Simulation summary

underdense amorphous InGaZnO₄ of density 4.75 g/cm³, H atom (of a hydroxyl; nearest O at 0.965 and 2.66 Å; its O has Zn at 2.11 Å (which has 3 O), In at 2.16 Å (5 O), Ga at 2.28 Å (5 O)) at interstitial H (charge -1; as a hydroxyl; nearest metals Zn at 2.6 Å, In at 2.7 Å, Ga at 2.7 Å, Zn at 2.8 Å and Ga at 2.9 Å) by DFT-r2SCAN (remark: such values missed their lab check, which had only other elements; a learned potential made the glass; metals trap two of the electrons, and in HSE06 such forms are almost never as stable as charge +1; includes a lasting rearrangement of the glass) -> ²H quadrupole coupling constant C_Q 0.303 MHz, quadrupolar asymmetry parameter η_Q 0.04
otherwise H-covered Si(001)-2×1, band of the antisymmetric Ge-H stretch of GeH3 bonded to Ge (2 modes per cell) at the reacting site after the step GeH4(g) → GeH3* + H* (at the two atoms of one dimer (bare Ge and bare Ge)), 2.4 nm² cell by DFT-PBEsol (remark: the product may have lower forms) -> ω_harm (intensity-weighted mean) 2087 cm^-1
Mg segregant at the O-terminated Mo(110)/SiO₂(0001) coincidence interface (SiO₂ as α-quartz), preferred interstitial site, one solute in every 1.19 nm², 17:6 surface cells coincident, 4.7° twist, SiO₂ lattice strained by -0.9% and -4.3% by DFT-r2SCAN (remark: not checked against measurements; an idealized interface, with no sites tried inside the SiO2; the partner has distorted) -> solute segregation energy, referenced to a substitutional site in bulk Mo (negative values favour segregation) -2.23 eV
Si₃₆O₇₅H₆ model of amorphous SiO₂ with a 1:6 OH-to-Si ratio, reaction Si-O + HF → Si-F + H-O of one molecule with one Si-O bond, single site chosen for a low-energy product: bond length 1.62 Å, Si under attack with 4 O neighbors, departing O with 2 Si neighbors and a bond angle of 138° by rev-vdW-DF2 on r2SCAN+rVV10 geometries (remark: the same calculation in r2SCAN+rVV10 missed its lab check on reaction energies; the glass is a bond-switching model) -> net reaction energy E_rxn (reference: molecule in vacuum and empty glass matrix, negative values favorable) -0.81 eV
(Be, Si)-codoped w-AlN with Be on 8.33% and Si on 8.33% of cation sites, fully relaxed Al₄₀Be₄Si₄N₄₈ supercell, one special quasi-random structure by r2SCAN+rVV10 -> cell volume normalised by the number of cation sites 20.10 Å³, axial ratio 1.603, mean wurtzite u value 0.3818
amorphous SiO2 with 4.1 Si-CH3 per nm², F atom (bonded to C of the surface) of reacted ClF3 (split into ClF (with no bond to the surface), CH3F (with CH3 from the slab, with no bond to the surface) and F (on Si)), coverage 0.69 per nm² by PBEsol ΔSCF on r2SCAN+rVV10 geometries (remark: not checked against measurements; one small patch, and a learned potential made the glass; other products may be lower) -> shift in fluorine 1s binding energy from the average for nonequivalent fluorine atoms bonded to chlorine in ClF₃ vapor -1.96 eV
CH₂CHCHO* → CH₂CHCO* + H* on Ru(0001) by RPBE//rev-vdW-DF2 -> activation energy (E_a) relative to the adsorbed reactant state 0.25 eV, E_TS relative to the gas-phase reactant -0.80 eV
gas-phase reaction Nb3F15 → 3 NbF5 by r2SCAN-D4//PBE0-D3(BJ) (remark: not checked against measurements) -> ΔH_298 of dissociation 174.3 kJ/mol